DFT results

Task: estimate the HSE06+SOC result for tetragonal ordered CdSe0.5S0.5 [I-42d, no. 122].
Answer: undoped Seebeck coefficient with scattering by density of states (900 K) -962 μV/K

Q: What does DFT (r2SCAN) give for GeSiON2 [P21]?
A: The refractive indices for light polarised (at θ = 57° from z and φ = 180° from x) is 1.806, the refractive indices for light polarised (at θ = 33° from z and φ = 0° from x) is 1.878 and the refractive indices for light polarised (along b) is 1.913.

Q: What does DFT (r2SCAN) give for rhombohedral AuInS2 [R-3m, no. 166] (for T = 300 K)?
A: The frequency below which heat is carried (50%) is 36 cm-1 and the frequency below which heat is carried (90%) is 105 cm-1.

Task: estimate the DFT (r2SCAN) result for Nd3UO6Cl3 [P63/m] (at 300 K).
Answer: median speed (heat carriers along the worst direction) 1.5 km/s and median lifetime (heat carriers along the worst direction) 6.7 ps

Task: estimate the r2SCAN+U result for RbUO3 [Pm-3m].
Answer: vibrational free energy (50 K) 45 meV/atom, vibrational free energy (100 K) 42 meV/atom, vibrational free energy (200 K) 28 meV/atom, vibrational free energy (298 K) 4 meV/atom, vibrational free energy (600 K) -110 meV/atom and vibrational free energy (1000 K) -318 meV/atom

Q: What does DFT (r2SCAN) give for cubic Fe13Ge3 [Pm-3m, no. 221] (for T = 600 K)?
A: The cubic forces at classical thermal displacements percent of harmonic is 21 and the four phonon percent of heat carrying phonons scattering is 10.

Q: What does r2SCAN+SOC give for electron carriers in hexagonal ScAgSn [P-62m, no. 189] (remark: The undoped crystal's own electrons and holes change the coefficient by 10 μV/K or more up to 10²¹ per cm³ at 300 K, up to 10²¹ at 600 K and up to 10²¹ at 900 K, and the second set's often at heavier doping and lower temperature too. Those values, of which some even have their sign reversed, hang on the overlap, and on giving electrons and holes the same relaxation time. r2SCAN can close a real gap. HSE06 gives these bands no gap)?
A: The highest power factor over relaxation time (300 K) is 0.50 ×10¹⁰ W/(m K² s), the highest power factor over relaxation time (600 K) is 0.91 ×10¹⁰ W/(m K² s) and the highest power factor over relaxation time (900 K) is 0.66 ×10¹⁰ W/(m K² s).

Task: estimate the hybrid DFT (HSE06) result for electrons in Ho2O2S [P-3m1].
Answer: highest power factor over relaxation time (300 K) 7.2 ×10¹⁰ W/(m K² s), highest power factor over relaxation time (600 K) 23 ×10¹⁰ W/(m K² s) and highest power factor over relaxation time (900 K) 44 ×10¹⁰ W/(m K² s)

Task: estimate the r2SCAN+U result for Ni3B7O13I [F-43c].
Answer: mean on site force constant (Ni) 165 N/m, mean on site force constant (B) 531 N/m, mean on site force constant (O) 433 N/m and mean on site force constant (I) 53 N/m

Task: estimate the r2SCAN+U and HSE06 result for orthorhombic MgInTiS4 [Imma, no. 74].
Answer: electronic permittivity 5.95, ionic permittivity 6.35, refractive index 2.44, birefringence 0.104, reflectance below the gap 0.175 and electronic polarisability 22.3 Å³ per formula unit

Q: What does DFT (r2SCAN) give for monoclinic LiDyP4O12 [C2/c, no. 15] (for T = 600 K)?
A: The lattice thermal conductivity (a) is 1.9 W/(m K), the lattice thermal conductivity (b) is 1.8 W/(m K) and the lattice thermal conductivity (c) is 1.6 W/(m K).

Task: estimate the DFT (r2SCAN) result for trigonal Sc2Se3 [P-31c, no. 163].
Answer: mean longitudinal polar phonon 36 meV

Q: What does HSE06+SOC give for holes in MgCd4Se5 [I-4]?
A: The highest power factor over relaxation time (300 K) is 7.2 ×10¹⁰ W/(m K² s), the highest power factor over relaxation time (600 K) is 23 ×10¹⁰ W/(m K² s) and the highest power factor over relaxation time (900 K) is 40 ×10¹⁰ W/(m K² s).

Task: estimate the DFT (r2SCAN) result for monoclinic CaAsP [C2, no. 5] (remark: signs depend on the cell's orientation).
Answer: piezoelectric stress coefficient (e14) -0.08 C/m², piezoelectric stress coefficient (e16) 0.05 C/m², piezoelectric stress coefficient (e21) 0.00 C/m², piezoelectric stress coefficient (e22) 0.12 C/m², piezoelectric stress coefficient (e23) -0.02 C/m² and piezoelectric stress coefficient (e25) -0.18 C/m²

Q: What does r2SCAN+U+rVV10 give for orthorhombic Mo2O5 [Pmmn, no. 59] (for T = 300 K)?
A: The cubic forces at classical thermal displacements percent of harmonic is 15, the four phonon percent of heat carrying phonons scattering is 7 and the tunnelling percent of conductivity is 2.

Task: estimate the DFT (r2SCAN) result for half-Heusler NbRuSb [F-43m].
Answer: highest mode slope 2.5 cm-1/GPa, highest mode Gruneisen parameter 2.00, least Gruneisen parameter of modes from 50 cm-1 2.0 and bulk modulus 182 GPa

Task: estimate the r2SCAN+SOC result for holes in ZnC4N6 [Pnma] (remark: The holes are so heavy that they may hop rather than move in bands, which the calculation assumes).
Answer: highest power factor over relaxation time (300 K) 12 ×10¹⁰ W/(m K² s), highest power factor over relaxation time (600 K) 12 ×10¹⁰ W/(m K² s) and highest power factor over relaxation time (900 K) 12 ×10¹⁰ W/(m K² s)

Task: estimate the HSE06+SOC result for electron carriers in rhombohedral SiO2 [R-3, no. 148].
Answer: highest power factor over relaxation time (300 K) 3.3 ×10¹⁰ W/(m K² s), highest power factor over relaxation time (600 K) 9.2 ×10¹⁰ W/(m K² s) and highest power factor over relaxation time (900 K) 17 ×10¹⁰ W/(m K² s)

Q: What does DFT (r2SCAN) give for orthorhombic SrLa2SnN4 [Cmcm, no. 63] (remark: has imaginary modes)?
A: The electronic permittivity is 7.05, the refractive index is 2.65, the birefringence is 0.108, the reflectance below the gap is 0.205, the electronic polarisability is 23.3 Å³ per formula unit and the highest polar longitudinal frequency is 718 cm-1.

Q: What does r2SCAN+SOC give for NbCoSn [F-43m] (remark: The undoped crystal's own electrons and holes change the coefficient by 10 μV/K or more up to 10¹⁹ per cm³ at 900 K, and the second set's often at heavier doping and lower temperature too. Those values hang on the gap, and on giving electrons and holes the same relaxation time. HSE06 gives these bands a gap of 1.41 eV)?
A: The undoped Seebeck coefficient (600 K) is 111 μV/K and the undoped Seebeck coefficient (900 K) is 39 μV/K.

Task: estimate the DFT (r2SCAN) result for tetragonal Ag6SiO4(SeO4) [I41/amd, no. 141].
Answer: volume 14.0 Å³ per atom

Q: What does r2SCAN+SOC give for electron carriers in proustite Ag3AsS3?
A: The Seebeck coefficient at 600 K (doping 1e+18 per cm³) is -642 μV/K, the Seebeck coefficient at 600 K (doping 1e+19 per cm³) is -444 μV/K, the Seebeck coefficient at 600 K (doping 1e+20 per cm³) is -255 μV/K and the Seebeck coefficient at 600 K (doping 1e+21 per cm³) is -96 μV/K.

Q: What does DFT (r2SCAN) give for orthorhombic Ba2VN3 [Cmce, no. 64] (for T = 300 K)?
A: The median speed (heat carriers along the worst direction) is 1.8 km/s and the median lifetime (heat carriers along the worst direction) is 12 ps.

Q: What does DFT (r2SCAN) give for monoclinic AgAuTeS3 [P21/m, no. 11]?
A: The rms displacement along one axis at 0 K (Ag) is 0.052 Å, the rms displacement along one axis at 0 K (Au) is 0.034 Å, the rms displacement along one axis at 0 K (Te) is 0.041 Å and the rms displacement along one axis at 0 K (S) is 0.053 Å.